Computed values

Crystal; System; Method; Remark; Result
amorphous In-Ga-Zn oxide (In:Ga:Zn = 10:1:1); "O atom (bonded to 3 In and 1 Zn; 3.47 Å from the defect) at an O vacancy (charge 0; the missing O was bonded to 3 In and 1 Zn; nearest metals In at 2.1 Å, In at 2.1 Å, Zn at 2.6 Å, In at 2.9 Å and Zn at 3.7 Å)"; r2SCAN; "such values missed their lab check; a learned potential made the glass"; "oxygen-17 quadrupolar coupling C_Q 1.90 MHz; electric field gradient asymmetry parameter 0.82"
AlN; substitutional chlorine impurity at the nitrogen site (Cl_{N}), total magnetic moment 1 μB for q = +1 and 0 μB for q = 0, metastable configuration at q = 0; HSE06; such barriers missed their lab check, and real ones can be far lower; "classical e⁻ capture barrier (CCD curve crossing, q_initial = +1) 0.08 eV; Eb (Marcus), electron capture, q = +1 0.09 eV"
(0001)-oriented beta-Si3N4 with surface concentrations of 6.0 NH2/nm2 and 6.0 NH/nm2; "reaction N-SiHCl2* + NH2 → N-SiCl2* + NH3 (hydrogen abstraction by a radical; following N-H* + SiHCl3 → N-SiHCl2* + HCl; the grafted Si is bonded to one NH of the surface), calculated in a cell of 1.50 square nanometers"; r2SCAN+rVV10; not checked against measurements; "reaction energy with reactants and products at infinite separation -0.83 eV; ΔE (separated reactants → adsorbed products, before desorption) -1.07 eV; volatile by-product desorption energy 0.25 eV"
a-Si2N2O slab carrying 1.7 NH2, 3.4 OH and 3.4 NH per nm² of surface; "etch step (*O)2Si(OH)2 + H2O(g) → (*O)Si(OH)3 + *OH (H2O breaking the Si-O back bond, with a neighbouring group of the surface as the proton's relay; once the site has reacted with 1 H2O), at the silicon atom originally bound to oxygen at 1.60, 1.63, 1.63 and 1.63 Å, with the 1.63 Å bond being cleaved, 1.18 nm² slab model"; transition-state theory on RPBE//r2SCAN+rVV10; "r2SCAN+rVV10 missed its lab check on barriers; its edge-sharing tetrahedra may be unusually reactive; one patch of a glass that a learned potential made; one site of one small amorphous model; the surface is metastable, as it has a lower form; this method's largest rise lies between other states"; "log₁₀[r(1 Torr, 250 °C)/s⁻¹] for reaction from the gas phase (r per free site) -2.8; log₁₀[r(1 Torr, 600 °C)/s⁻¹] for reaction from the gas phase (r per free site) -0.8; log10(k/s⁻¹) for barrier crossing from the adsorbed state at 25 °C -1.3; log10(k/s⁻¹) for barrier crossing from the adsorbed state at 250 °C 4.7; log10(k/s⁻¹) for barrier crossing from the adsorbed state at 600 °C 8.0"